Simulation summary

tetragonal titanium beryllide by r2SCAN meta-GGA -> Vzz at the Ti nucleus -0.08 ×10²¹ V/m², electric field gradient asymmetry η at the titanium nucleus 0.00, unsigned quadrupole coupling constant (QCC) of Ti 0.482 MHz, highest NQR transition frequency for Ti 0.103 MHz
PdCuAg2 (space group P4/mmm) by r2SCAN meta-GGA -> Vzz at the Pd nucleus -1.49 ×10²¹ V/m², electric field gradient asymmetry η at the palladium nucleus 0.00, unsigned quadrupole coupling constant (QCC) of Pd 23.8 MHz, highest NQR transition frequency for Pd 7.14 MHz, Vzz at the Cu nucleus 1.81 ×10²¹ V/m², electric field gradient asymmetry η at the copper nucleus 0.00
TaRh9Sn2 (space group P4/mmm) by r2SCAN meta-GGA -> Vzz at the Ta nucleus -1.24 ×10²¹ V/m², electric field gradient asymmetry η at the tantalum nucleus 0.00, unsigned quadrupole coupling constant (QCC) of Ta 95.2 MHz, highest NQR transition frequency for Ta 20.4 MHz, Vzz at the Sn nucleus 1.33 ×10²¹ V/m², electric field gradient asymmetry η at the tin nucleus 0.00
C38H34Br2P2Pd (space group P-1) by r2SCAN+rVV10 -> Vzz at the P nucleus -6.36 ×10²¹ V/m², electric field gradient asymmetry η at the phosphorus nucleus 0.14, Vzz at the Br nucleus 43.0 ×10²¹ V/m², electric field gradient asymmetry η at the bromine nucleus 0.25, unsigned quadrupole coupling constant (QCC) of Br 321 MHz, highest NQR transition frequency for Br 162 MHz
Sr3NiPtO6 (space group R-3c) by r2SCAN+U -> Vzz at the Sr nucleus 3.87 ×10²¹ V/m², electric field gradient asymmetry η at the strontium nucleus 0.81, unsigned quadrupole coupling constant (QCC) of Sr 28.6 MHz, highest NQR transition frequency for Sr 4.50 MHz, Vzz at the Ni nucleus 5.17 ×10²¹ V/m², electric field gradient asymmetry η at the nickel nucleus 0.00
FrMgSb (space group P4/nmm) by r2SCAN+rVV10 -> Vzz at the Sb nucleus -0.131 ×10²¹ V/m², electric field gradient asymmetry η at the antimony nucleus 0.00, unsigned quadrupole coupling constant (QCC) of Sb 1.72 MHz, highest NQR transition frequency for Sb 0.517 MHz
MoMnAlC (space group P-3m1) by r2SCAN meta-GGA -> Vzz at the Mo nucleus 2.18 ×10²¹ V/m², electric field gradient asymmetry η at the molybdenum nucleus 0.00, unsigned quadrupole coupling constant (QCC) of Mo 1.16 MHz, highest NQR transition frequency for Mo 0.348 MHz, Vzz at the Mn nucleus -0.06 ×10²¹ V/m², electric field gradient asymmetry η at the manganese nucleus 0.00
K3Ta2AsSe11 (space group Cc) by r2SCAN+rVV10 -> Vzz at the As nucleus -17.1 ×10²¹ V/m², electric field gradient asymmetry η at the arsenic nucleus 0.57, unsigned quadrupole coupling constant (QCC) of As 128 MHz, highest NQR transition frequency for As 67.6 MHz
BaGaPO (space group P3m1) by r2SCAN meta-GGA -> Vzz at the Ba nucleus 8.17 ×10²¹ V/m², electric field gradient asymmetry η at the barium nucleus 0.00, unsigned quadrupole coupling constant (QCC) of Ba 46.6 MHz, highest NQR transition frequency for Ba 23.3 MHz, Vzz at the Ga nucleus -3.87 ×10²¹ V/m², electric field gradient asymmetry η at the gallium nucleus 0.00
CsAlP2S7 (space group C2) by r2SCAN+rVV10 -> Vzz at the Cs nucleus 7.20 ×10²¹ V/m², electric field gradient asymmetry η at the cesium nucleus 0.47, unsigned quadrupole coupling constant (QCC) of Cs 0.597 MHz, highest NQR transition frequency for Cs 0.125 MHz, Vzz at the Al nucleus -0.67 ×10²¹ V/m², electric field gradient asymmetry η at the aluminum nucleus 0.25
BaCrAsO6 (space group P312) by r2SCAN+U -> Vzz at the O nucleus 6.94 ×10²¹ V/m², electric field gradient asymmetry η at the oxygen nucleus 0.64, unsigned quadrupole coupling constant (QCC) of O 4.30 MHz, highest NQR transition frequency for O 1.21 MHz
Li5TaO5 (space group C2/c) by r2SCAN meta-GGA -> Vzz at the Ta nucleus 26.4 ×10²¹ V/m², electric field gradient asymmetry η at the tantalum nucleus 0.15, unsigned quadrupole coupling constant (QCC) of Ta 2023 MHz, highest NQR transition frequency for Ta 432 MHz
PtCuGa (space group C2/m) by r2SCAN meta-GGA -> Vzz at the Cu nucleus 1.73 ×10²¹ V/m², electric field gradient asymmetry η at the copper nucleus 0.83, unsigned quadrupole coupling constant (QCC) of Cu 9.20 MHz, highest NQR transition frequency for Cu 5.10 MHz, Vzz at the Ga nucleus 6.41 ×10²¹ V/m², electric field gradient asymmetry η at the gallium nucleus 0.23
SrPdIn3 (space group I4mm) by r2SCAN meta-GGA -> Vzz at the Sr nucleus 3.58 ×10²¹ V/m², electric field gradient asymmetry η at the strontium nucleus 0.00, unsigned quadrupole coupling constant (QCC) of Sr 26.4 MHz, highest NQR transition frequency for Sr 4.40 MHz, Vzz at the Pd nucleus -1.72 ×10²¹ V/m², electric field gradient asymmetry η at the palladium nucleus 0.00
ScHfPSe (space group R3m) by r2SCAN meta-GGA -> Vzz at the Sc nucleus 0.34 ×10²¹ V/m², electric field gradient asymmetry η at the scandium nucleus 0.00, unsigned quadrupole coupling constant (QCC) of Sc 1.79 MHz, highest NQR transition frequency for Sc 0.383 MHz, Vzz at the Hf nucleus 0.15 ×10²¹ V/m², electric field gradient asymmetry η at the hafnium nucleus 0.00
CeAs2P3 (space group P21/m) by r2SCAN meta-GGA -> Vzz at the As nucleus -27.0 ×10²¹ V/m², electric field gradient asymmetry η at the arsenic nucleus 0.60, unsigned quadrupole coupling constant (QCC) of As 203 MHz, highest NQR transition frequency for As 107 MHz
Ge5Te4Se (space group I4/mmm) by r2SCAN+rVV10 -> Vzz at the Se nucleus 3.30 ×10²¹ V/m², electric field gradient asymmetry η at the selenium nucleus 0.00
Y3Pd2Sn3 (space group P-62m) by r2SCAN meta-GGA -> Vzz at the Sn nucleus -11.3 ×10²¹ V/m², electric field gradient asymmetry η at the tin nucleus 0.31
PBr7 (phosphorus heptabromide) (space group Pnma) by r2SCAN+rVV10 -> Vzz at the P nucleus 1.50 ×10²¹ V/m², electric field gradient asymmetry η at the phosphorus nucleus 0.73
Ni5ZnS (space group P4/mmm) by r2SCAN meta-GGA -> Vzz at the Zn nucleus -0.77 ×10²¹ V/m², electric field gradient asymmetry η at the zinc nucleus 0.00, unsigned quadrupole coupling constant (QCC) of Zn 2.27 MHz, highest NQR transition frequency for Zn 0.680 MHz, Vzz at the S nucleus 1.52 ×10²¹ V/m², electric field gradient asymmetry η at the sulfur nucleus 0.00
Ca4TcN5 (space group I4) by r2SCAN meta-GGA -> Vzz at the Ca nucleus -2.52 ×10²¹ V/m², electric field gradient asymmetry η at the calcium nucleus 0.26, unsigned quadrupole coupling constant (QCC) of Ca 2.49 MHz, highest NQR transition frequency for Ca 0.530 MHz, Vzz at the Tc nucleus 20.4 ×10²¹ V/m², electric field gradient asymmetry η at the technetium nucleus 0.00
ScNbZn6 (space group P4/mmm) by r2SCAN meta-GGA -> Vzz at the Sc nucleus 0.60 ×10²¹ V/m², electric field gradient asymmetry η at the scandium nucleus 0.00, unsigned quadrupole coupling constant (QCC) of Sc 3.17 MHz, highest NQR transition frequency for Sc 0.679 MHz, Vzz at the Nb nucleus -3.10 ×10²¹ V/m², electric field gradient asymmetry η at the niobium nucleus 0.00
LaCoGa (space group P21/c) by r2SCAN meta-GGA -> Vzz at the La nucleus 17.9 ×10²¹ V/m², electric field gradient asymmetry η at the lanthanum nucleus 0.17, unsigned quadrupole coupling constant (QCC) of La 89.3 MHz, highest NQR transition frequency for La 19.1 MHz, Vzz at the Co nucleus 10.3 ×10²¹ V/m², electric field gradient asymmetry η at the cobalt nucleus 0.24
SrPt2CuAl (space group I-4m2) by r2SCAN meta-GGA -> Vzz at the Sr nucleus 5.41 ×10²¹ V/m², electric field gradient asymmetry η at the strontium nucleus 0.00, unsigned quadrupole coupling constant (QCC) of Sr 39.9 MHz, highest NQR transition frequency for Sr 6.65 MHz, Vzz at the Cu nucleus -0.87 ×10²¹ V/m², electric field gradient asymmetry η at the copper nucleus 0.00
HfMo3 (space group Immm) by r2SCAN meta-GGA -> Vzz at the Hf nucleus 3.50 ×10²¹ V/m², electric field gradient asymmetry η at the hafnium nucleus 0.25, unsigned quadrupole coupling constant (QCC) of Hf 285 MHz, highest NQR transition frequency for Hf 60.7 MHz
Sr3Rh2Pd2As4 (space group P-3m1) by r2SCAN meta-GGA -> Vzz at the Rh nucleus 1.44 ×10²¹ V/m², electric field gradient asymmetry η at the rhodium nucleus 0.00
AgBiCuF6 (space group C2/c) by r2SCAN+U -> Vzz at the Cu nucleus -22.7 ×10²¹ V/m², electric field gradient asymmetry η at the copper nucleus 0.03, unsigned quadrupole coupling constant (QCC) of Cu 121 MHz, highest NQR transition frequency for Cu 60.3 MHz
Ca3Au7Si2 (space group P2/m) by r2SCAN meta-GGA -> Vzz at the Si nucleus 0.80 ×10²¹ V/m², electric field gradient asymmetry η at the silicon nucleus 0.04
CoMnIO6 (space group P-31c) by r2SCAN+U -> Vzz at the O nucleus -13.0 ×10²¹ V/m², electric field gradient asymmetry η at the oxygen nucleus 0.96, unsigned quadrupole coupling constant (QCC) of O 8.02 MHz, highest NQR transition frequency for O 2.13 MHz
Sc3PdAl3Sn2 (space group P-62m) by r2SCAN meta-GGA -> Vzz at the Sn nucleus -11.3 ×10²¹ V/m², electric field gradient asymmetry η at the tin nucleus 0.00
B3N3H3F3 (space group R-3c) by r2SCAN+rVV10 -> Vzz at the B nucleus 2.52 ×10²¹ V/m², electric field gradient asymmetry η at the boron nucleus 0.75, unsigned quadrupole coupling constant (QCC) of B 2.47 MHz, highest NQR transition frequency for B 1.35 MHz, Vzz at the N nucleus 3.62 ×10²¹ V/m², electric field gradient asymmetry η at the nitrogen nucleus 0.95
CaPd12Sn3 (space group P4/mmm) by r2SCAN meta-GGA -> Vzz at the Ca nucleus 0.25 ×10²¹ V/m², electric field gradient asymmetry η at the calcium nucleus 0.00, unsigned quadrupole coupling constant (QCC) of Ca 0.245 MHz, highest NQR transition frequency for Ca 0.052 MHz